Computed values

Calculations on a surface Hf atom (bonded to 6 O, and to F of the adsorbate; 1.5 Å below the adsorbate-free surface's top heavy atom; one of 2 alike) beside reacted F2 (split into 2 × F (on Hf)) on HfO2(-111) (monoclinic, hydroxylated, 2.3 terminal OH nm⁻² + 2.3 bridging OH nm⁻²) (coverage 0.76 per nm²) with r2SCAN ΔSCF on r2SCAN+rVV10 geometries (remark: its lab check passed, but had no case like this; other products may be lower; less sure for a transition metal in a compound) yield a binding energy offset of the hafnium 4f7/2 photoemission peak from the substrate's own peak of 0.10 eV, an initial-state Hf 4f7/2 chemical shift referenced to the substrate signal of -0.18 eV and a final-state contribution to the Hf 4f7/2 core-level shift relative to the substrate peak of 0.28 eV.